We ran r²SCAN on orthorhombic Fe4Si2Tm [Pnnm, No. 58] (remark: 4f moments left out; the magnetic order is undecided) and found that its maximum atomic magnetic moment μ$_{max}$ is 2.53 μB, its saturation magnetization is 1.08 T, its absolute spin polarisation at the Fermi level is 33 % and its energy gain of the FM state over the most stable alternative spin configuration is 1 meV per magnetic atom.
When Pt6B [C2/c] is calculated with r²SCAN, the G-modulus is 17 GPa and the Young's modulus is 49 GPa.
We ran r2SCAN+rVV10 on a neutral vacant Cu site ($\mathrm{Vac_{Cu}}$) in BeCu$_{2}$GeTe$_{4}$ [I-4] (Cu-rich limit) and found that its defect formation enthalpy ΔH$_{f}$ is 0.18 eV.
We ran RPBE on the (0001) surface of Fe7Pt6 [R-3m] and found that its RPBE ΔE$_{ads}$(*H) is -0.48 eV.